Relaxed structures from a DFT study of interstitial H near the interface of orthorhombic HfO2(100) on amorphous SiO2

They can include metastable forms and reference structures, such as a clean host or a free molecule. Learned potentials proposed many of the starting structures, and made any amorphous part.

A periodic cell (HHf50O174Si37, charge +1), relaxed in HSE06:
262
Lattice="11.2608 0 0 0.0512 11.2991 0 0 0 25.829" pbc="T T T"
O 0.611 1.099 0.001
O 8.6 5.854 0.049
O 2.952 6.016 0.1
O 11.199 10.077 0.065
O 6.729 1.058 0.168
O 5.021 7.619 0.18
O 7.299 8.86 0.234
O 9.291 1.885 0.296
O 4.979 4.229 0.338
O 2.496 10.771 0.286
O 0.19 6.418 0.368
Hf 3.598 9.119 0.922
Hf 9.069 4.083 0.987
Hf 1.428 4.954 1.175
Hf 11.26 8.4 1.196
Hf 2.453 1.391 1.254
Hf 5.903 2.837 1.287
Hf 4.674 5.865 1.309
Hf 6.771 10.661 1.289
Hf 10.377 0.528 1.405
Hf 8.2 7.391 1.395
O 4.337 1.677 1.849
O 10.923 3.871 1.775
O 1.899 8.399 1.83
O 8.734 10.688 1.763
O 6.571 6.251 1.903
O 7.627 3.353 2.399
O 5.203 10.063 2.388
O 0.767 1.08 2.494
O 2.027 3.245 2.464
O 3.042 5.493 2.503
O 8.834 5.591 2.609
O 4.163 7.794 2.611
O 9.846 7.891 2.553
O 6.51 0.976 2.74
O 10.992 10.121 2.662
O 5.247 4.157 2.942
O 7.441 8.718 2.943
O 2.918 11.107 2.897
O 9.717 1.702 3.042
O 0.713 6.241 2.979
Hf 4.659 0.566 3.647
Hf 0.195 2.853 3.583
Hf 2.411 7.326 3.633
Hf 7.033 5.125 3.655
Hf 9.226 9.665 3.704
Hf 5.624 8.568 3.949
Hf 7.92 1.818 4.022
Hf 3.426 4.048 4.01
Hf 10.238 6.292 4.029
Hf 1.208 10.873 4
O 3.567 2.035 4.515
O 10.293 4.244 4.513
O 5.816 6.536 4.485
O 1.305 8.805 4.484
O 8.105 11.082 4.552
O 0.489 1.319 5.015
O 7.258 3.564 5.03
O 2.773 5.806 5.041
O 9.53 8.085 5.037
O 5.032 10.32 4.996
O 1.661 3.555 5.194
O 8.431 5.816 5.22
O 3.915 8.069 5.22
O 10.682 10.352 5.246
O 6.149 1.294 5.306
O 9.132 2.044 5.742
O 4.673 4.279 5.694
O 0.198 6.544 5.706
O 6.928 8.813 5.651
O 2.473 11.082 5.674
Hf 2.287 1.822 6.269
Hf 9.054 4.081 6.299
Hf 4.556 6.342 6.263
Hf 0.066 8.613 6.264
Hf 6.83 10.854 6.278
Hf 10.306 0.647 6.617
Hf 1.346 5.124 6.64
Hf 8.071 7.414 6.596
Hf 3.623 9.659 6.604
Hf 5.813 2.88 6.66
O 6.391 6.227 7.107
O 1.904 8.546 7.118
O 4.098 1.759 7.194
O 10.889 3.984 7.155
O 8.635 10.806 7.171
O 0.825 1.144 7.572
O 3.126 5.665 7.638
O 9.86 7.941 7.617
O 5.383 10.216 7.625
O 7.591 3.438 7.691
O 8.733 5.677 7.82
O 4.254 7.959 7.823
O 10.987 10.186 7.799
O 6.488 1.167 7.944
O 1.975 3.393 7.901
O 0.76 6.249 8.325
O 7.491 8.55 8.309
O 3.059 10.792 8.346
O 9.732 1.76 8.403
O 5.224 3.959 8.402
Hf 4.718 0.645 8.941
Hf 0.181 2.883 8.932
Hf 6.913 5.204 8.899
Hf 2.493 7.405 8.858
Hf 9.187 9.707 8.871
Hf 1.216 10.786 9.14
Hf 10.168 6.396 9.171
Hf 7.893 1.919 9.34
Hf 3.408 4.015 9.345
Hf 5.671 8.675 9.28
O 1.201 8.734 9.633
O 5.671 6.585 9.668
O 10.268 4.335 9.806
O 8.241 11.225 9.941
O 3.512 1.956 9.975
O 0.626 1.228 10.08
O 2.721 5.815 10.222
O 9.556 8.139 10.206
O 5.135 10.437 10.223
O 10.662 10.346 10.334
O 7.268 3.703 10.378
O 8.374 5.953 10.374
O 3.864 8.171 10.498
O 6.153 1.452 10.597
O 1.595 3.535 10.596
O 6.971 8.927 10.931
O 4.632 4.294 11.031
O 11.26 6.544 10.992
O 9.103 2.204 11.128
O 2.245 10.815 11.092
Hf 4.434 6.387 11.418
Hf 0.119 8.637 11.416
Hf 2.155 1.548 11.498
Hf 8.998 4.263 11.476
Hf 9.936 0.41 11.66
Hf 6.694 10.926 11.652
Hf 1.225 5.26 11.839
Hf 8.196 7.537 11.822
Hf 5.878 3.039 12.098
O 6.351 6.345 12.131
O 1.811 8.205 12.264
Hf 3.326 9.472 12.297
O 10.814 3.984 12.479
O 0.276 1.482 12.582
O 8.423 11.052 12.563
O 3.004 5.793 12.807
O 3.451 0.984 12.933
O 9.865 8.158 12.853
O 10.953 10.284 12.902
O 8.751 5.788 12.956
O 5.159 10.351 13.049
O 6.06 1.257 13.105
O 4.596 7.722 13.132
O 1.889 3.266 13.24
O 7.448 3.794 13.189
Si 0.274 2.871 13.388
Si 6.076 7.207 13.546
O 7.263 8.249 13.513
O 4.52 3.401 13.559
Si 4.765 0.5 13.762
O 0.802 5.83 13.754
Si 10.31 9.252 13.993
Si 7.794 5.139 14.12
O 2.708 9.837 14.159
Si 2.279 6.106 14.303
Si 3.152 3.488 14.371
O 6.458 5.989 14.586
O 10.972 2.684 14.834
O 0.317 8.695 14.802
O 9.178 9.585 15.093
O 2.887 4.868 15.153
O 2.543 7.42 15.174
Si 1.883 8.905 15.17
O 4.724 0.644 15.387
O 2.838 2.327 15.455
O 8.678 4.967 15.452
O 0.361 0.302 15.938
Si 11.015 1.772 16.167
Si 4.064 1.792 16.361
O 9.482 7.34 16.417
O 5.03 3.099 16.516
O 9.469 1.584 16.581
Si 9.187 8.929 16.59
Si 9.376 5.757 16.697
O 1.796 9.53 16.681
O 10.775 5.02 17.042
Si 0.558 10.475 17.12
O 0.557 2.642 17.264
O 7.449 3.035 17.354
O 7.764 9.133 17.383
O 10.418 9.667 17.362
Si 5.982 3.547 17.741
O 3.632 1.376 17.876
Si 8.679 2.155 17.863
Si 11.062 3.809 18.091
O 6.027 5.133 18.088
O 8.573 5.542 18.062
O 0.806 0.043 18.459
O 8.109 0.908 18.696
O 9.72 3.093 18.686
Si 7.269 5.774 18.943
Si 7.086 8.888 18.858
O 5.478 2.753 19.053
O 7.251 7.341 19.234
O 5.49 9.109 19.173
O 0.711 4.307 19.302
Si 4.18 1.845 19.353
O 1.354 6.867 19.635
O 0.615 9.343 19.945
O 7.877 9.858 19.88
Si 0.38 10.922 19.943
Si 8.478 0.024 19.987
O 4.628 0.543 20.175
O 10.102 11.227 20.168
O 7.382 4.999 20.347
Si 1.194 5.417 20.335
O 3.229 2.647 20.411
O 3.123 8.712 20.387
Si 1.59 8.217 20.495
Si 4.722 8.803 20.586
O 2.63 5.076 20.962
O 1.112 0.398 21.111
O 7.945 0.802 21.269
O 5.049 4.258 21.338
O 5.247 7.441 21.294
Si 3.514 3.853 21.495
O 0.168 5.548 21.591
Si 6.583 4.556 21.67
O 5.061 9.918 21.719
Si 4.67 0.187 21.756
O 1.059 7.969 22.012
O 7.288 3.224 22.227
Si 7.25 1.634 22.415
O 3.288 0.447 22.511
Si 1.697 0.62 22.583
O 5.744 1.082 22.564
Si 0.448 6.656 22.742
O 6.573 5.749 22.771
Si 5.534 6.987 22.816
O 3.239 3.6 23.075
O 1.311 2.038 23.252
O 4.156 6.622 23.567
O 10.37 6.807 23.626
O 1.202 10.796 23.638
O 6.238 8.181 23.688
O 8.103 1.358 23.771
O 1.619 6.237 23.758
Si 2.31 2.914 24.236
Si 2.876 6.874 24.53
H 11.112 4.182 24.857
O 10.222 4.568 25.003
O 2.715 8.399 25.04
Si 10.081 6.337 25.163
Si 5.952 8.661 25.174
Si 1.126 10.956 25.22
Si 7.924 1.888 25.252
O 3.124 1.995 25.281
O 1.474 3.874 25.268
O 7.433 3.385 25.602
O 5.238 10.062 25.577
O 9.685 7.902 25.806

A periodic cell (HHf50O174Si37, net moment 1 μB), relaxed in HSE06:
262
Lattice="11.2608 0 0 0.0512 11.2991 0 0 0 25.829" pbc="T T T"
O 8.575 5.869 0.063
O 2.939 6.042 0.081
O 11.273 10.111 0.08
O 6.711 1.084 0.157
O 4.986 7.675 0.221
O 9.273 1.876 0.327
O 0.16 6.392 0.347
O 7.284 8.867 0.271
O 2.537 10.947 0.324
O 4.96 4.228 0.405
Hf 9.085 4.085 0.985
Hf 2.38 1.795 1.075
Hf 1.457 4.871 1.122
Hf 11.287 8.376 1.14
Hf 3.574 9.314 1.08
Hf 5.885 2.826 1.337
Hf 4.657 5.925 1.29
Hf 6.809 10.699 1.268
Hf 10.431 0.532 1.417
Hf 8.211 7.392 1.406
O 10.944 3.799 1.744
O 4.252 1.637 1.802
O 1.896 8.373 1.846
O 8.757 10.687 1.762
O 6.567 6.24 1.922
O 7.655 3.332 2.419
O 5.307 10.036 2.393
O 0.882 1.061 2.472
O 3.097 5.486 2.513
O 9.894 7.885 2.532
O 2.008 3.292 2.639
O 8.852 5.582 2.615
O 6.473 1 2.737
O 4.175 7.814 2.656
O 11.012 10.126 2.663
O 5.278 4.064 3.022
O 0.737 6.192 3.007
O 7.495 8.647 3.006
O 3.01 10.71 2.993
O 9.755 1.657 3.067
Hf 4.604 0.51 3.606
Hf 0.208 2.827 3.616
Hf 2.413 7.303 3.624
Hf 7.043 5.108 3.657
Hf 9.257 9.651 3.699
Hf 7.924 1.804 4.022
Hf 3.437 4.042 4.035
Hf 10.268 6.284 4.021
Hf 5.65 8.547 3.966
Hf 1.248 10.83 3.976
O 3.548 1.974 4.504
O 10.313 4.235 4.523
O 5.821 6.506 4.508
O 1.286 8.755 4.504
O 8.11 11.063 4.538
O 0.517 1.292 5.017
O 9.552 8.072 5.041
O 5.065 10.316 5.007
O 7.284 3.555 5.051
O 2.785 5.797 5.064
O 8.443 5.806 5.228
O 6.183 1.291 5.323
O 1.689 3.533 5.272
O 3.943 8.057 5.254
O 10.699 10.337 5.25
O 9.155 2.033 5.743
O 4.677 4.255 5.738
O 0.194 6.518 5.739
O 6.938 8.796 5.683
O 2.474 11.052 5.702
Hf 2.305 1.793 6.28
Hf 9.071 4.074 6.297
Hf 4.569 6.327 6.277
Hf 0.085 8.596 6.264
Hf 6.842 10.846 6.272
Hf 10.329 0.63 6.606
Hf 8.092 7.401 6.596
Hf 3.644 9.646 6.605
Hf 5.841 2.866 6.665
Hf 1.362 5.11 6.654
O 6.406 6.221 7.126
O 1.921 8.532 7.135
O 4.12 1.748 7.203
O 10.9 3.974 7.175
O 8.652 10.796 7.171
O 0.833 1.136 7.584
O 9.871 7.936 7.63
O 5.399 10.21 7.635
O 7.614 3.431 7.708
O 3.141 5.652 7.666
O 8.749 5.67 7.832
O 4.269 7.951 7.849
O 11.005 10.175 7.805
O 1.986 3.382 7.94
O 6.507 1.158 7.961
O 7.508 8.541 8.33
O 9.745 1.746 8.415
O 5.246 3.948 8.427
O 0.775 6.243 8.352
O 3.075 10.788 8.363
Hf 4.732 0.641 8.944
Hf 0.188 2.877 8.939
Hf 6.926 5.2 8.905
Hf 2.504 7.402 8.867
Hf 9.202 9.704 8.867
Hf 1.229 10.783 9.14
Hf 10.18 6.395 9.175
Hf 7.909 1.919 9.341
Hf 3.422 4.017 9.347
Hf 5.688 8.672 9.282
O 5.685 6.581 9.686
O 1.218 8.734 9.65
O 10.278 4.334 9.817
O 3.531 1.954 9.987
O 8.256 11.221 9.953
O 0.643 1.222 10.09
O 2.735 5.816 10.241
O 9.569 8.139 10.218
O 5.156 10.435 10.229
O 10.676 10.344 10.338
O 7.281 3.703 10.395
O 8.385 5.954 10.385
O 3.877 8.172 10.522
O 6.17 1.452 10.605
O 1.608 3.534 10.615
O 6.982 8.925 10.95
O 4.643 4.295 11.049
O 11.269 6.545 11.006
O 9.118 2.206 11.139
O 2.263 10.814 11.105
Hf 4.45 6.386 11.429
Hf 0.128 8.638 11.421
Hf 2.171 1.55 11.498
Hf 9.012 4.266 11.481
Hf 9.95 0.412 11.658
Hf 6.713 10.927 11.65
Hf 1.242 5.264 11.842
Hf 8.208 7.537 11.827
Hf 5.896 3.043 12.097
O 6.366 6.344 12.147
O 1.817 8.207 12.283
Hf 3.336 9.468 12.3
O 10.829 3.993 12.477
O 0.29 1.486 12.588
O 8.441 11.053 12.571
O 3.015 5.801 12.822
O 3.467 0.999 12.939
O 9.872 8.162 12.862
O 10.963 10.29 12.907
O 8.765 5.79 12.968
O 5.168 10.354 13.048
O 6.081 1.26 13.106
O 1.901 3.277 13.247
O 7.46 3.795 13.205
O 4.609 7.721 13.152
Si 0.287 2.88 13.382
O 7.277 8.247 13.529
O 4.539 3.411 13.569
Si 6.09 7.208 13.558
Si 4.783 0.506 13.754
O 0.81 5.835 13.763
Si 10.309 9.264 13.995
Si 7.804 5.143 14.127
O 2.717 9.841 14.168
Si 2.283 6.116 14.312
Si 3.167 3.502 14.37
O 6.466 5.99 14.6
O 10.963 2.709 14.822
O 0.312 8.712 14.818
O 9.167 9.6 15.086
O 2.897 4.878 15.162
O 2.534 7.43 15.193
Si 1.881 8.92 15.178
O 4.752 0.653 15.379
O 2.855 2.335 15.45
O 8.684 4.989 15.467
O 0.37 0.324 15.898
Si 11.023 1.791 16.147
Si 4.09 1.803 16.341
O 9.462 7.371 16.436
O 5.042 3.12 16.508
O 9.482 1.579 16.567
Si 9.167 8.962 16.59
Si 9.376 5.785 16.708
O 1.786 9.558 16.686
O 10.78 5.054 17.043
Si 0.544 10.512 17.098
O 0.56 2.674 17.237
O 7.47 3.046 17.313
O 10.399 9.712 17.345
O 7.747 9.176 17.39
Si 6.009 3.555 17.725
O 3.666 1.36 17.846
Si 8.688 2.16 17.84
Si 11.061 3.828 18.078
O 6.05 5.132 18.108
O 8.586 5.561 18.081
O 0.751 0.133 18.415
O 8.119 0.919 18.683
O 9.722 3.101 18.664
Si 7.058 8.921 18.864
O 5.531 2.727 19.023
Si 7.282 5.799 18.962
O 7.24 7.372 19.217
O 5.459 9.123 19.184
Si 4.21 1.849 19.314
O 0.685 4.31 19.308
O 1.254 6.895 19.57
O 0.642 9.379 19.776
O 7.834 9.899 19.892
Si 0.37 10.946 19.894
Si 8.471 0.052 19.991
O 4.641 0.566 20.167
O 10.092 11.208 20.177
O 3.234 2.698 20.297
Si 1.203 5.451 20.291
O 7.416 5.064 20.385
Si 1.527 8.237 20.428
O 3.089 8.66 20.389
Si 4.683 8.809 20.596
O 2.714 5.176 20.746
O 1.136 0.345 21.076
O 7.969 0.87 21.26
Si 3.523 3.93 21.346
O 5.075 4.28 21.254
O 5.262 7.477 21.316
O 0.277 5.538 21.622
Si 6.578 4.6 21.681
O 4.984 9.94 21.723
Si 4.659 0.222 21.751
O 0.888 8.049 21.907
O 7.268 3.263 22.242
Si 7.255 1.671 22.423
O 3.284 0.552 22.478
Si 1.687 0.661 22.548
O 5.763 1.08 22.553
Si 0.423 6.724 22.726
O 6.518 5.772 22.802
O 3.148 3.725 22.892
Si 5.52 7.046 22.854
O 1.23 2.108 23.079
O 4.135 6.743 23.603
O 10.327 6.782 23.593
O 1.62 6.492 23.75
O 6.24 8.228 23.727
O 1.247 10.865 23.651
O 8.104 1.399 23.779
Si 2.192 3.054 24.036
Si 2.87 7.021 24.595
H 11.078 4.217 24.797
O 1.325 4.049 24.966
O 10.156 4.565 24.981
O 3.047 2.147 25.053
Si 10.053 6.327 25.147
O 2.709 8.524 25.157
Si 5.919 8.699 25.219
Si 1.183 11.027 25.24
Si 7.92 1.915 25.269
O 7.421 3.404 25.633
O 5.244 10.118 25.608
O 0.57 1.17 25.781
O 9.676 7.915 25.777

A periodic cell (HHf50O174Si37, charge -1), relaxed in HSE06:
262
Lattice="11.2608 0 0 0.0512 11.2991 0 0 0 25.829" pbc="T T T"
O 9.655 7.949 0.037
O 6.402 1.179 0.12
O 11.187 10.191 0.054
O 2.874 6.003 0.156
O 4.932 7.625 0.212
O 0.348 6.743 0.328
O 7.231 8.814 0.307
O 9.29 1.917 0.398
O 4.888 4.181 0.391
O 2.465 10.913 0.392
Hf 2.409 1.822 0.949
Hf 9.064 4.047 0.908
Hf 1.086 4.944 0.968
Hf 3.588 9.301 1.092
Hf 6.863 10.773 1.12
Hf 11.277 8.544 1.207
Hf 5.914 2.83 1.315
Hf 4.621 5.872 1.296
Hf 10.42 0.57 1.443
Hf 8.21 7.357 1.426
O 4.212 1.643 1.812
O 10.872 3.7 1.86
O 6.556 6.178 1.881
O 1.886 8.423 1.901
O 8.753 10.664 1.879
O 0.951 1.074 2.446
O 2.017 3.381 2.443
O 5.399 10.057 2.352
O 7.682 3.346 2.453
O 8.864 5.594 2.591
O 4.179 7.88 2.649
O 9.918 7.893 2.573
O 6.509 1.032 2.69
O 3.196 5.564 2.651
O 11.025 10.162 2.689
O 5.289 4.041 3.033
O 0.73 6.125 2.954
O 3.06 10.667 3.012
O 9.79 1.605 3.136
O 7.528 8.518 3.077
Hf 4.642 0.512 3.553
Hf 0.262 2.827 3.602
Hf 7.047 5.101 3.637
Hf 2.436 7.293 3.607
Hf 9.241 9.647 3.716
Hf 5.667 8.562 3.942
Hf 7.934 1.809 4.009
Hf 3.436 4.044 3.996
Hf 10.271 6.272 4.01
Hf 1.29 10.823 3.965
O 3.514 1.946 4.465
O 10.319 4.215 4.533
O 5.812 6.501 4.497
O 1.277 8.745 4.513
O 8.085 11.055 4.557
O 0.536 1.269 5.014
O 5.072 10.319 5.001
O 7.287 3.556 5.064
O 2.761 5.795 5.11
O 9.556 8.058 5.073
O 1.688 3.525 5.217
O 8.449 5.8 5.215
O 3.943 8.051 5.241
O 6.172 1.298 5.297
O 10.694 10.329 5.253
O 4.664 4.242 5.725
O 0.195 6.504 5.73
O 6.931 8.795 5.707
O 2.471 11.033 5.717
O 9.145 2.022 5.764
Hf 2.316 1.78 6.247
Hf 4.573 6.317 6.249
Hf 0.09 8.588 6.249
Hf 9.083 4.067 6.277
Hf 6.84 10.852 6.259
Hf 10.338 0.619 6.587
Hf 5.849 2.867 6.642
Hf 1.376 5.104 6.639
Hf 8.101 7.396 6.58
Hf 3.659 9.632 6.588
O 6.41 6.203 7.116
O 1.93 8.521 7.136
O 4.128 1.733 7.184
O 10.911 3.959 7.171
O 8.652 10.789 7.177
O 0.84 1.132 7.576
O 9.877 7.93 7.641
O 5.403 10.204 7.638
O 7.62 3.425 7.711
O 3.157 5.638 7.68
O 8.76 5.662 7.823
O 4.279 7.942 7.842
O 11.013 10.168 7.8
O 6.513 1.153 7.946
O 2 3.372 7.914
O 0.783 6.234 8.342
O 7.517 8.525 8.341
O 9.754 1.735 8.424
O 5.253 3.938 8.419
O 3.084 10.778 8.363
Hf 2.51 7.396 8.85
Hf 4.733 0.635 8.924
Hf 0.197 2.867 8.916
Hf 6.933 5.196 8.884
Hf 9.209 9.696 8.854
Hf 1.235 10.778 9.123
Hf 10.186 6.394 9.162
Hf 7.913 1.916 9.322
Hf 3.427 4.022 9.32
Hf 5.693 8.67 9.269
O 1.225 8.727 9.649
O 5.689 6.575 9.68
O 10.291 4.327 9.816
O 3.536 1.95 9.975
O 8.262 11.216 9.956
O 0.651 1.214 10.082
O 2.737 5.812 10.239
O 9.576 8.135 10.222
O 5.162 10.433 10.226
O 10.683 10.338 10.331
O 7.286 3.7 10.39
O 8.392 5.95 10.374
O 3.883 8.169 10.518
O 6.176 1.451 10.595
O 1.611 3.527 10.6
O 4.646 4.291 11.037
O 11.277 6.54 11.001
O 6.981 8.92 10.955
O 9.118 2.201 11.136
O 2.272 10.81 11.098
Hf 4.458 6.381 11.414
Hf 0.136 8.634 11.412
Hf 2.177 1.548 11.478
Hf 9.021 4.259 11.464
Hf 9.948 0.407 11.642
Hf 6.721 10.926 11.638
Hf 1.245 5.25 11.824
Hf 8.215 7.534 11.814
Hf 5.902 3.039 12.07
O 6.375 6.336 12.14
O 1.823 8.213 12.287
Hf 3.347 9.467 12.278
O 10.826 3.98 12.49
O 0.291 1.478 12.582
O 8.446 11.048 12.57
O 3.018 5.792 12.806
O 3.469 1 12.932
O 9.877 8.16 12.862
O 10.971 10.29 12.9
O 8.771 5.784 12.954
O 5.173 10.355 13.046
O 6.086 1.26 13.096
O 4.617 7.712 13.144
O 1.903 3.272 13.232
O 7.462 3.787 13.195
Si 0.293 2.864 13.383
Si 6.097 7.2 13.548
O 7.288 8.235 13.532
O 4.543 3.405 13.556
Si 4.786 0.51 13.742
O 0.813 5.83 13.75
Si 10.321 9.264 13.985
Si 7.807 5.136 14.107
O 2.733 9.841 14.16
Si 2.288 6.107 14.291
Si 3.17 3.498 14.35
O 6.472 5.979 14.591
O 11.008 2.679 14.842
O 0.324 8.713 14.81
O 2.899 4.871 15.146
O 9.193 9.615 15.092
O 2.546 7.419 15.173
Si 1.897 8.908 15.155
O 4.757 0.67 15.371
O 2.844 2.336 15.437
O 8.695 4.982 15.444
O 0.384 0.307 15.968
Si 11.027 1.774 16.175
Si 4.086 1.82 16.327
O 9.47 7.366 16.41
O 5.022 3.152 16.481
O 9.474 1.577 16.57
Si 9.185 8.957 16.585
Si 9.381 5.781 16.683
O 1.814 9.518 16.676
O 10.777 5.036 17.03
Si 0.581 10.461 17.129
O 0.541 2.647 17.291
O 7.455 3.089 17.252
O 7.757 9.184 17.373
O 10.43 9.666 17.364
Si 5.998 3.6 17.685
O 3.669 1.395 17.839
Si 8.645 2.183 17.812
Si 11.03 3.826 18.09
O 6.05 5.178 18.066
O 8.588 5.577 18.057
O 0.905 11.285 18.487
O 8.006 0.974 18.649
O 9.675 3.114 18.655
Si 7.037 8.939 18.836
Si 7.283 5.83 18.931
O 5.525 2.788 18.994
O 5.427 9.084 19.146
O 7.26 7.4 19.202
Si 4.235 1.871 19.303
O 0.636 4.33 19.325
O 1.256 6.895 19.671
Si 8.399 0.104 19.949
O 7.768 9.947 19.862
Si 0.314 10.93 19.95
O 10.028 11.265 20.013
O 4.711 0.576 20.11
O 0.52 9.352 20.06
O 3.268 2.679 20.338
O 7.407 5.109 20.355
Si 1.128 5.436 20.36
O 3.06 8.723 20.39
Si 1.527 8.225 20.559
Si 4.668 8.805 20.579
O 2.591 5.095 20.909
O 0.963 0.447 21.132
O 7.942 0.898 21.242
O 5.034 4.392 21.164
O 5.187 7.463 21.32
Si 3.537 3.908 21.4
Si 6.542 4.645 21.633
O 0.153 5.527 21.649
Si 4.68 0.213 21.695
O 5.047 9.941 21.67
O 7.198 3.289 22.145
O 1.048 7.934 22.079
O 3.244 0.463 22.323
Si 7.224 1.712 22.41
O 5.728 1.106 22.526
Si 1.675 0.665 22.551
O 6.475 5.777 22.787
Si 0.44 6.617 22.824
Si 5.454 7.034 22.865
O 3.347 3.654 22.992
O 1.366 2.137 23.142
O 4.072 6.712 23.616
O 8.087 1.517 23.733
O 10.348 6.754 23.681
O 6.191 8.2 23.731
O 1.249 10.874 23.659
O 1.616 6.217 23.834
Si 2.496 2.84 24.115
Si 2.82 6.955 24.652
O 3.292 1.721 24.934
O 2.646 8.477 25.157
Si 5.885 8.65 25.236
Si 1.158 11.046 25.247
Si 7.907 1.622 25.328
Si 10.14 6.406 25.269
H 8.214 0.02 25.463
O 1.876 3.564 25.483
O 10.643 4.766 25.505
O 5.199 10.071 25.572
O 7.465 3.258 25.667
O 0.583 1.205 25.762
O 8.595 5.861 25.805
